{"formula": "Mg₂IrCuO₆", "sg": "R3", "case": "neutral V_{Mg} defect (site 1 of 2), 40 atoms per supercell", "xc": "HSE06", "average DOS within approximately ±0.4 eV of the Fermi level [states/eV per atom]": 0.378}
{"formula": "BaCaMg", "sg": "C2/m", "xc": "PBEsol", "average DOS within approximately ±0.4 eV of the Fermi level [states/eV per atom]": 1.241}
{"formula": "FePt3Ni12", "sg": "I4/mmm", "case": "neutral Pt vacancy (site 1 of 2), 32-atom cell", "xc": "PBEsol", "average DOS within approximately ±0.4 eV of the Fermi level [states/eV per atom]": 1.361, "degree of spin polarisation around EF [%]": -52.08, "total spin magnetic moment of the cell [μB]": 22.82, "maximum local spin moment [μB]": 2.882}
{"formula": "cubic Laves phase PuPt₂", "case": "neutral V_{Pu} defect, 24 atoms per supercell", "xc": "HSE06", "average DOS within approximately ±0.4 eV of the Fermi level [states/eV per atom]": 0.865, "degree of spin polarisation around EF [%]": 43.39, "total spin magnetic moment of the cell [μB]": 37.75, "maximum local spin moment [μB]": 5.149}
{"formula": "CaAu4Ag2", "sg": "I4/mmm", "xc": "PBEsol", "average DOS within approximately ±0.4 eV of the Fermi level [states/eV per atom]": 0.338}
{"formula": "Hf₂Nb₂VC₅", "sg": "R3̄m", "case": "Mo_{Nb} defect, 1 of 8 replaced", "xc": "r²SCAN+D3(BJ)", "remark": "doubtful: the cells may differ in a second way, such as a distortion that only some of them made, so their differences needn't come from the stated change", "average DOS within approximately ±0.4 eV of the Fermi level [states/eV per atom]": 0.292}
{"formula": "TiNbW₂N₄", "sg": "Amm2", "xc": "r2SCAN", "average DOS within approximately ±0.4 eV of the Fermi level [states/eV per atom]": 0.273}
{"formula": "Sc₃Au₂Cu", "sg": "P3̄m1", "xc": "HSE06", "average DOS within approximately ±0.4 eV of the Fermi level [states/eV per atom]": 0.498}
{"formula": "TiMoSSe3", "sg": "P-6m2", "case": "Sb substituting for Ti, 1 in 6", "xc": "rev-vdW-DF2", "average DOS within approximately ±0.4 eV of the Fermi level [states/eV per atom]": 0.322}
{"formula": "TaS₂", "case": "As_{S} defect in a sheet, 1 of 24 replaced", "xc": "optPBE-vdW", "average DOS within approximately ±0.4 eV of the Fermi level [states/eV per atom]": 0.449}
{"formula": "Sc₂AuAg₃", "sg": "P4mm", "xc": "PBEsol", "average DOS within approximately ±0.4 eV of the Fermi level [states/eV per atom]": 0.375}
{"formula": "KV₂Br₆", "sg": "P3̄1m", "xc": "LDA", "average DOS within approximately ±0.4 eV of the Fermi level [states/eV per atom]": 0.711, "degree of spin polarisation around EF [%]": 100, "maximum local spin moment [μB]": 2.375}
{"formula": "Fe₂Pt₂PdNi₃", "sg": "P4mm", "case": "Zn_{Ni} defect (next to 4 Fe, 6 Ni and 2 Pd), 1 of 12 replaced", "xc": "PBEsol", "average DOS within approximately ±0.4 eV of the Fermi level [states/eV per atom]": 0.970, "degree of spin polarisation around EF [%]": -57.54, "total spin magnetic moment of the cell [μB]": 35.3, "maximum local spin moment [μB]": 3.114}
{"formula": "AgSn₂", "sg": "I4/mmm", "case": "neutral Sn_{Ag} defect, 27 atoms per supercell", "xc": "r²SCAN+SOC", "average DOS within approximately ±0.4 eV of the Fermi level [states/eV per atom]": 0.390}
{"formula": "Hf3Zr4CN6", "sg": "P1", "xc": "LDA", "average DOS within approximately ±0.4 eV of the Fermi level [states/eV per atom]": 0.293}
{"formula": "D019 WIr3", "sg": "P63/mmc", "case": "Sn substituting for W, 1 in 6", "xc": "TASK", "average DOS within approximately ±0.4 eV of the Fermi level [states/eV per atom]": 0.449}
{"formula": "BaMg2Ag4", "sg": "I4/mmm", "case": "Sn substituting for Mg, 1 in 8", "xc": "r2SCAN", "average DOS within approximately ±0.4 eV of the Fermi level [states/eV per atom]": 0.366}
{"formula": "Y₂TaPd₉", "sg": "P4/mmm", "xc": "r²SCAN-L", "average DOS within approximately ±0.4 eV of the Fermi level [states/eV per atom]": 0.183}
{"formula": "Ba₂CuGa₇", "sg": "P4mm", "case": "neutral V_{Ga} defect (site 3 of 5), 30 atoms per supercell", "xc": "WC", "average DOS within approximately ±0.4 eV of the Fermi level [states/eV per atom]": 0.407}
{"formula": "LaCoC", "sg": "P42/mmc", "xc": "PBEsol", "remark": "doubtful: the k-mesh, or the interpolation on it, may be too coarse", "average DOS within approximately ±0.4 eV of the Fermi level [states/eV per atom]": 0.726}
{"formula": "YbH₂O₂Cl", "sg": "P2₁/m", "case": "F_{Cl} defect, 1 of 4 replaced", "xc": "PBEsol", "average DOS within approximately ±0.4 eV of the Fermi level [states/eV per atom]": 2.600}
{"formula": "hcp Cu", "xc": "BEEF-vdW", "average DOS within approximately ±0.4 eV of the Fermi level [states/eV per atom]": 0.321}
{"formula": "Au₁₆Al₇Ge", "sg": "Fmmm", "case": "dopants close together", "xc": "r²SCAN+D3(BJ)", "average DOS within approximately ±0.4 eV of the Fermi level [states/eV per atom]": 0.230}
{"formula": "SrCd₂Ge₂", "sg": "I4/mmm", "case": "neutral Cᵢ defect, 25 atoms per supercell", "xc": "HSE06", "average DOS within approximately ±0.4 eV of the Fermi level [states/eV per atom]": 0.280}